With DFT (r2SCAN), we obtain for Ta2Ga (I4/mcm) an abs. cross section per particle volume (small sphere in water, 400–700 nm) of 11 μm²/μm³ and an abs. cross section per particle volume (small sphere in water, 700–1350 nm) of 4.9 μm²/μm³.
With DFT (r2SCAN), we obtain for orthorhombic Ta2Ru5P (Pbam) an abs. cross section per particle volume (small sphere in water, 400–700 nm) of 6.1 μm²/μm³ and an abs. cross section per particle volume (small sphere in water, 700–1350 nm) of 3.3 μm²/μm³.